At the DFT-r2SCAN level, vacancy-mediated migration of Si in hexagonal Ti2AlC in P63/mmc (on Al's site, paired with a vacancy of Al) (remark: this method missed its lab check) shows an activation energy of diffusion at a fixed vacancy concentration of 0.79 eV.
At the PBEsol on r2SCAN geometries level, vacancy-mediated migration of Ag in trigonal Ta2C (tantalum hemicarbide) in P-3m1 (on Ta's site, paired with a vacancy of Ta) (remark: the same calculation in r2SCAN missed its lab check) shows an activation energy of diffusion at a fixed vacancy concentration of 2.06 eV.